Compound	Space group	Case	Theory	Remark	Isotropic surface stress f (tensile positive) [N/m]
KRh2P2(101) slab	I4/mmm	P-terminated, with Rh beneath	r2SCAN	-	0.3
cubic BaPtAs(210) slab	-	Pt-terminated, with Pt and BaAs beneath	r2SCAN+rVV10	-	0.8
KGdMo2O8	P-1	(001) surface, ending in K over O	r2SCAN	-	0.3
Cu3PSe4	I-42m	(001) surface, ending in half a plane of Cu over 2 Se	r2SCAN	-	0.1
ordered SrIn0.5Al1.5(010) slab	Cm	Sr2InAl3-terminated, with Sr2InAl3 beneath	r2SCAN	-	0.7
YPt2B2C(001) slab	I4/mmm	terminated by half a layer of Pt, with B beneath	r2SCAN	-	0.3
Y2AlSi2	Immm	(011) surface, ending in half a plane of Al over YSi	r2SCAN	-	0.8
YIrSi(001) slab	Pnma	Y-terminated, with Si beneath	r2SCAN	-	2.4
Zn2MnTa2O8(100) slab	C2/c	Zn-terminated, with O beneath	r2SCAN+U	-	-1.9
A15 V3Co(111) slab	-	terminated by half a layer of Co, with 3 V beneath	r2SCAN	-	3.0
rock-salt YbS(100) slab	Fm-3m	YbS-terminated, with YbS beneath	r2SCAN	-	0.9
MgGa2(10-12) slab	P63/mmc	terminated by half a layer of Mg, with Ga beneath	r2SCAN	-	0.9
LaNb2N3	Immm	(011) surface, ending in half a plane of La over N	r2SCAN	-	1.3
Pr11Ni4In9(010) slab	Cmmm	terminated by 2 In, with 2 Pr beneath	r2SCAN	-	0.2
Na2Zn2O3(10-2) slab	P21/c	Na-terminated, with Zn beneath	r2SCAN	-	0.4
LaFe2Ge2(001) slab	I4/mmm	terminated by half a layer of La, with Ge beneath	r2SCAN	-	1.4
ScAsS(102) slab	Pnma	As-terminated, with S beneath	r2SCAN	-	1.2
LaSeCl(001) slab	Pnma	Cl-terminated, with La beneath	r2SCAN+rVV10	-	0.8
gamma-CuMoO4(01-1) slab	P-1	terminated by 3 O, with O beneath	r2SCAN	-	1.6
Zr6FeGa2	P-62m	(0001) surface, ending in half a plane of Zr3Fe over Zr3Ga2	r2SCAN	-	1.5
Er2NiAs2(10-14) slab	P63/mmc	As-terminated, with Er beneath	r2SCAN	-	1.2
Sc4SeS5	C2/m	(100) surface, ending in Sc over 2 S	r2SCAN	-	0.1
Er(OH)2Cl(10-1) slab	P21/m	O-terminated, with H beneath	r2SCAN+rVV10	4f levels left out	1.3
ScGe3(131) slab	Cmcm	terminated by 2 Ge, with Ge beneath	r2SCAN	-	1.0
LaCeBr4	P2/m	(10-1) surface, ending in half a plane of Br over half a plane of Ce, half a plane of Br and LaBr2	r2SCAN+rVV10	-	-0.3
Y2Ir3Al(01-12) slab	R-3m	terminated by half a layer of IrAl, with Y beneath	r2SCAN	-	2.6
Y2Cu3Ga4Al(112) slab	P-4m2	CuGa-terminated, with Y2CuGa2Al beneath	r2SCAN	-	1.4
Ag2GeTeS2(010) slab	Imm2	Ag-terminated, with S beneath	r2SCAN+rVV10	-	-0.6
BaGaGe(10-10) slab	P63/mmc	terminated by 0.5 Ba (out of 2 Ba), with Ga (out of GaGe), Ge (out of GaGe), 1.5 Ba (out of 2 Ba) and GaGe beneath	r2SCAN	-	0.9
SrB6(100) slab	Pm-3m	terminated by half a layer of Sr, with B beneath	r2SCAN	-	-0.6
Zr4N	Cmce	(110) surface, ending in 2 Zr over N	r2SCAN	-	2.3
ZrNiGa2(110) slab	I4mm	terminated by half a layer of Ni2Ga4, with Zr beneath	r2SCAN	-	2.4